* CaCdCu4O6 (Pmm2), -0.5% biaxial strain in the (001) plane: PBEsol volume 12 Å³/atom